formula, symmetry, system, method, result
MnSiN2, No. 33, transition: Néel, HSE06 fit to orders, "mean-field Néel temperature T_N from HSE06 energy mapping 756 K; HSE06 Weiss constant from a fit to ordered spin states -942 K; HSE06 spin-wave bandwidth from exchange constants fitted to magnetic orderings 80 meV; spin-wave velocity (HSE06, total-energy mapping) 25.8 km/s"
CoFe3V2O10, C2, transition: Néel, HSE06 fit to orders, "mean-field Néel temperature T_N from HSE06 energy mapping 430 K; HSE06 Weiss constant from a fit to ordered spin states -204 K; HSE06 spin-wave bandwidth from exchange constants fitted to magnetic orderings 68 meV; spin-wave velocity (HSE06, total-energy mapping) 15.2 km/s"
FeMoCl6, P-31m, transition: Néel, HSE06 fit to orders, mean-field Néel temperature T_N from HSE06 energy mapping 553 K; HSE06 Weiss constant from a fit to ordered spin states -642 K; HSE06 spin-wave bandwidth from exchange constants fitted to magnetic orderings 68 meV
Cr(OH)Cl2, No. 70, transition: Néel, HSE06 fit to orders, "mean-field Néel temperature T_N from HSE06 energy mapping 61 K; HSE06 Weiss constant from a fit to ordered spin states 9 K; HSE06 spin-wave bandwidth from exchange constants fitted to magnetic orderings 15 meV; spin-wave velocity (HSE06, total-energy mapping) 2.3 km/s"
Rb2SrMn4P4, No. 139, transition: Néel, HSE06 fit to orders, "mean-field Néel temperature T_N from HSE06 energy mapping 1385 K; HSE06 Weiss constant from a fit to ordered spin states -2514 K; HSE06 spin-wave bandwidth from exchange constants fitted to magnetic orderings 151 meV; spin-wave velocity (HSE06, total-energy mapping) 43.0 km/s"